Within r2SCAN+SOC, a (11-20)-oriented Ti4AuC2As surface (P-6m2) (7.7 Å film) (remark: doubtful: it includes the strain energy of another functional's geometry) is found to have a surface energy of 2.03 J/m2.
Within SG4, a (0001)-oriented GaAlP2 surface (R-3m) (12.9 Å film) is found to have a work function of 4.40 eV.
Vac_Cl⁰ in Al2Te2ClI (Cm) (36-atom cell, from the pure elements) was studied in r2SCAN+D4, where its formation energy equals 3.63 eV.
Within DFT (PBEsol), a (100)-oriented dihafnium silicide surface (I4/mcm) (13.0 Å film) is found to have a density of states within about 0.2 eV of the Fermi level of 0.630 states/eV per atom.
Within DFT (r2SCAN), Sb_Sc in discandium carbide (P-3m1) (1 in 18) is found to have a substitution energy of 1.76 eV.
Within optPBE-vdW, the (110) surface of Ru2Pt2NiAl5 (P4/mmm) (8.6 Å film) (remark: doubtful: it includes the strain energy of another functional's geometry) is found to have a surface energy of 1.64 J/m2.
Within DFT (PBEsol), a neutral Y-on-Zn antisite in YIrZn (Cmcm) (36-atom cell, from the pure elements) is found to have a formation energy of 0.48 eV.
Within DFT (PBEsol), BaAuO2 (P63/mmc) is found to have a lowest optical phonon at the zone centre (negative if imaginary) of 27.01 cm⁻¹.
a (010)-oriented KCl2 surface (C2/m) (10.8 Å film) was studied in DFT (r2SCAN), where its ionization energy equals 5.76 eV.
Ca_La in La2RuNi3 (R-3m) (1 in 8) was studied in DFT (PBEsol), where its density of states within about 0.4 eV of the Fermi level equals 0.831 states/eV per atom.
N substituting for O (site 1 of 3) in Mn3TeO8 (C2/m) (4.17% N) was studied in r2SCAN+rVV10 (remark: not the ground state), where its lattice constant a equals 9.239 Å, its lattice constant b equals 5.874 Å, its lattice constant c equals 4.623 Å, its mean distance from the doped site to its 3 nearest neighbours equals 1.911 Å and its change in volume per atom equals 0.673 %.
Within DFT (r2SCAN), the (001) surface of CdGa2GeO6 (C2/c) (10.5 Å film) is found to have a mean distance to the nearest neighbour of 1.850 Å, a distance between the film's outermost nuclei of 9.742 Å and a shortest distance between two atoms of 1.754 Å.
Ge_Sb in Ba6PtSb2 (P31m) (1 in 6) was studied in MACE-MPA-0 (machine-learned potential), where its substitution energy equals 1.26 eV.
Vac_Mg⁰ in MgRuAs (P4/nmm) (24-atom cell) was studied in SG4, where its density of states within about 0.4 eV of the Fermi level equals 0.423 states/eV per atom.
Within rVV10, Ta6S11Br (P31m) (close pair) is found to have a density of states within about 0.4 eV of the Fermi level of 0.558 states/eV per atom.
BaOsF6 (R-3) was studied in DFT (PBEsol), where its net magnetic moment equals 0.25 μB/atom.